Computed values

compound  symmetry  functional  calculated band gap [eV]
Si3C  R-3m, No. 166  DFT-LDA  0.00